4H-SiC, arsenic dopant on a silicon site next to a beryllium dopant on a silicon site (As_Si–Be_Si), 4H polytype, charge 0, spin 1/2, on the hexagonal site of Si and the quasi-cubic site of Si, about C1 symmetry, nucleus: As with 4 C at 1.89 to 1.94 Å, part of the defect, 4.51 Å from the atom with the most spin by r²SCAN on HSE06 geometries (remark: the isotropic part lacks core polarization; in a test radical the isotropic part was over 25% off the all-electron value) => isotropic ⁷⁵As hyperfine coupling a -0.06 MHz, axial ⁷⁵As hyperfine coupling b (A∥ = a + 2b) 1.29 MHz
GaAs, cobalt interstitial (Co_i), charge +1, spin 1, about Td symmetry, nucleus: As with 4 Ga at 2.41 to 2.46 Å, 4.98 Å from the atom with the most spin, mean of 4 alike by r²SCAN on HSE06 geometries (remark: the isotropic part lacks core polarization; in a test radical the isotropic part was over 25% off the all-electron value) => isotropic ⁷⁵As hyperfine coupling a -1.84 MHz, axial ⁷⁵As hyperfine coupling b (A∥ = a + 2b) -0.02 MHz